Computed values

| Compound | System | Method | Remark | Defect formation energy at the electrode Fermi level, referenced to N2 molecules [eV] |
|---|---|---|---|---|
| N interstitial in a TiN(001)/amorphous HfO2/TiN(001) stack containing 5.2 additional O per nm² | d = 1.2 Å from the electrode's outermost plane, interface 1, 8.6×10¹³ cm^-2 | r2SCAN | one site in one model; includes another atom's leaving its site; includes a wider rearrangement of the stack; not checked against measurements | 1.24 |